Computed values

CuGeO3 (space group P21/c); r2SCAN; mass density: 5.99 g/cm³; decomposition energy ΔE_d (compound minus competing phases): 80 meV atom⁻¹; cohesion energy: 4.58 eV/atom [measured: CuGeO3 (Pmma): density = 5.11 g/cm³]
CdMnWI7 (space group C2/m); r2SCAN+U+rVV10; mass density: 5.75 g/cm³; decomposition energy ΔE_d (compound minus competing phases): 15 meV atom⁻¹
Re2B3 (space group R-3m, rhombohedral); PBE; mass density: 13.79 g/cm³; decomposition energy ΔE_d (compound minus competing phases): 135 meV atom⁻¹; cohesion energy: 7.15 eV/atom; total density of states (TDOS) at E_F: 0.38 per eV per atom
KRb5S3 (space group Pnma, orthorhombic); r2SCAN+rVV10; mass density: 3.12 g/cm³; decomposition energy ΔE_d (compound minus competing phases): 0 meV atom⁻¹; cohesion energy: 2.83 eV/atom
Mn2Se3 (space group P-6m2, hexagonal); r2SCAN; mass density: 5.04 g/cm³; decomposition energy ΔE_d (compound minus competing phases): 69 meV atom⁻¹; cohesion energy: 3.52 eV/atom; total density of states (TDOS) at E_F: 0.44 per eV per atom
Cs2TeSe4 (space group Cmcm); r2SCAN+rVV10; mass density: 4.82 g/cm³; decomposition energy ΔE_d (compound minus competing phases): -14 meV atom⁻¹; cohesion energy: 2.90 eV/atom
BiCoO3 (bismuth cobaltite) (space group Cc, monoclinic); r2SCAN+U; mass density: 8.57 g/cm³; decomposition energy ΔE_d (compound minus competing phases): 91 meV atom⁻¹
ThCoSbAs (space group P4/nmm); PBE; mass density: 9.40 g/cm³; decomposition energy ΔE_d (compound minus competing phases): 33 meV atom⁻¹; cohesion energy: 5.00 eV/atom; total density of states (TDOS) at E_F: 0.43 per eV per atom